Simulation summary

Within r²SCAN+rVV10, HfBr4 adsorbed on TiN(111), with a full layer of O in the places of the next N, and H on one O in three (coverage 1.08 per nm², intact) (remark: an idealized termination) is found to have a deformation energy of the surface of 0.76 eV, a deformation energy of the adsorbate of 2.61 eV, an interaction energy of the deformed adsorbate and surface of -4.76 eV, a nonlocal dispersion term of the adsorption energy of -0.67 eV, a zero-point energy change on adsorption of 0.02 eV and a highest harmonic wavenumber of the adsorbate of 232 cm-1.
SiH2Cl2 on bare TiO2 anatase (101) (adsorbed as the whole molecule, 0.86 per square nanometre) was studied in r²SCAN+rVV10 (remark: at best metastable, as a reacted form is lower in r2SCAN+rVV10), where its deformation energy of the surface equals 0.04 eV, its deformation energy of the adsorbate equals 0.02 eV, its interaction energy of the deformed adsorbate and surface equals -0.80 eV, its nonlocal dispersion term of the adsorption energy equals -0.33 eV, its zero-point energy change on adsorption equals 0.03 eV and its highest harmonic wavenumber of the adsorbate equals 2324 cm-1.
PMe3 adsorbed on hydroxylated α-Al2O3(0001), with 15.3 bridging OH per nm² (adsorbed as the whole molecule, 0.73 per square nanometre) was studied in r²SCAN+rVV10, where its deformation energy of the surface equals 0.04 eV, its deformation energy of the adsorbate equals 0.01 eV, its interaction energy of the deformed adsorbate and surface equals -0.68 eV and its nonlocal dispersion term of the adsorption energy equals -0.28 eV.
Within r²SCAN+rVV10, NH2 on clean MgO(100) (adsorbed as the whole molecule, 0.71 per square nanometre) is found to have a deformation energy of the surface of 0.11 eV, a deformation energy of the adsorbate of 0.01 eV, an interaction energy of the deformed adsorbate and surface of -0.80 eV, a nonlocal dispersion term of the adsorption energy of -0.10 eV, a zero-point energy change on adsorption of 0.11 eV and a highest harmonic wavenumber of the adsorbate of 3518 cm-1.